Calculated properties

| Crystal | Space group | Functional | Result |
|---|---|---|---|
| Ca3Cd4ZnO8 | C2/m | r²SCAN | number of electrons in occupied 4d states per Cd atom 10; band center ε_4d − E_VBM of occupied Cd states -6.64 eV; number of electrons in occupied 3d states per Zn atom 10; band center ε_3d − E_VBM of occupied Zn states -4.98 eV; number of electrons in occupied 2p states per O atom 5.3; band center ε_2p − E_VBM of occupied O states -1.80 eV |
| MgCu4Sn-type MgNi4Pr | - | r²SCAN | N(EF) 0.56 per eV per atom |
| C7H8N2S | P21/c | r2SCAN+rVV10 | zz component of the S electric-field-gradient tensor in its principal axis system 21.6 ×10²¹ V/m²; EFG asymmetry parameter η at the S site 0.37; unsigned quadrupole coupling constant (QCC) of S 36.2 MHz; highest zero-field quadrupole resonance frequency of the S nuclei 18.5 MHz |
| MgHf2Ru5B2 (magnesium hafnium ruthenium boride) | No. 127 | r²SCAN | bare conduction-electron plasma energy Ep 3.60 eV; smallest principal value of unscreened ħω_p 2.71 eV; position of the lowest plasmon resonance 22.07 eV; solar absorptance of an opaque sample 44 %; fraction of daylight transmitted by a 10-nm-thick film 28 %; hyperbolic spectral bandwidth Δ(ħω) 0.00 eV |